Calculated properties

Within r2SCAN+rVV10, In<sub>3</sub>Tl<sub>3</sub>Er<sub>2</sub> (Pmmm) (remark: 4f moments left out) is found to have a magnetic moment per atom of 0.0 μ_B/atom. CuZn3InS5 (C2221) was studied in HSE06, where its calculated VBM–CBM gap equals 2.0 eV.